compound; space group; functional; largest altermagnetic splitting between spin-up and spin-down bands [eV]; mean altermagnetic spin-splitting energy ⟨ΔE⟩ [eV]; E(lowest non-altermagnetic order) − E(lowest altermagnetic order) [meV per magnetic atom]
cobalt orthosilicate (Co2SiO4); I-42d, No. 122; r2SCAN meta-GGA; 0.08; 0.014; 1.6
Ru3SnTi2O12; I41md, No. 109; r2SCAN+U; 0.40; 0.139; 21.6
V8DyO12; I41/amd, No. 141; r2SCAN+U; 0.24; 0.048; 9.7
NbFeCaSrO6; C2/c, No. 15; r2SCAN meta-GGA; 0.50; 0.106; 20.8
iron vanadate (FeVO4); Cc, No. 9; r2SCAN+U; 0.58; 0.087; 7.5
Ba2Sr2MnFeTaWO12; Cc; r2SCAN meta-GGA; 0.40; 0.121; 20.3
RuNaO3; Imma, No. 74; r2SCAN meta-GGA; 0.28; 0.049; 21.9
VFeNiO5; C2/c, No. 15; r2SCAN+U; 0.36; 0.080; 13.0
AlV2O4; Imma; r2SCAN+U; 0.26; 0.048; 0.0
CoZnO2; Pna21, No. 33; r2SCAN+U; 0.04; 0.008; 2.5
MoCu2O5; I41/a, No. 88; r2SCAN+U; 0.48; 0.133; 2.7
MoLaO3; Pnma, No. 62; r2SCAN+U; 0.16; 0.017; 11.0
HgCuO2; I41/a, No. 88; r2SCAN+U; 0.30; 0.076; 6.6
AgNiF4; I41md; r2SCAN meta-GGA; 0.22; 0.032; 25.9
CuBeO2; P42/mmc; r2SCAN+U; 0.86; 0.242; 2.4
Co4Fe8V3O18(PO4)3; C2; r2SCAN+U; 0.35; 0.132; 8.9